DFT results

CHGNet 0.3.0 (machine-learned potential) gives monoclinic ordered Mg0.25Cd0.75Se (space group C2/m) (+1% [100] uniaxial strain) a total energy per atom referenced to zero strain of 0.235 meV per atom and a longitudinal stress in uniaxial tension (+) or compression (−) of 0.280 GPa.
SOGGA gives monoclinic CdTi2I4 (space group C2/m) ((001) biaxial strain, ε = +0.8%) a total energy per atom referenced to zero strain of 0.350 meV per atom and an average in-plane normal stress (+ tensile, − compressive) of 0.354 GPa.